DFT results

At the r2SCAN meta-GGA level, the rhombohedral Ni-Cu compound NiCu (10-11) surface (R-3m, no. 166) (8.5-Å-thick slab) shows a work function of 4.60 eV.
According to r2SCAN+SOC, LaY2Cu2Al7 (C2/m) has a density of states within about 0.4 eV of the Fermi level of 0.377 states/eV per atom.
According to DFT (PBEsol), the (100) surface of GdPt2Si2 (P4/nmm) (8.3 Å film) has a density of states within about 0.2 eV of the Fermi level of 0.443 states/eV per atom, a spin polarisation near the Fermi level of -20.19 % and a largest spin moment on one atom of 6.971 μB.
At the DFT (PBEsol) level, the neutral oxygen vacancy (V(O)) (next to 1 Ta and 1 Ti) in trigonal K3TiTa2O9 (potassium titanium tantalum oxide) (P-3m1, no. 164) (30-atom host supercell, chemical potentials taken from the elemental phases) shows a formation energy of 0.16 eV.
At the EAM (force field) level, Ag3Cu3Pt (Cmcm) shows a bulk modulus of 106 GPa.
According to DFT (PBEsol), trigonal CsCaSbBr6 (P312, no. 149) has a mean electron effective mass of 1.10 electron masses.
At the MS0 level, Br substituting for C in CV2 (P-3m1) (1 in 9) shows a density of states within about 0.4 eV of the Fermi level of 0.612 states/eV per atom.
According to HISS, orthorhombic Sc-Ni-Zn compound Sc6NiZn5 (Cmmm, no. 65) has a density of states within about 0.4 eV of the Fermi level of 0.456 states/eV per atom.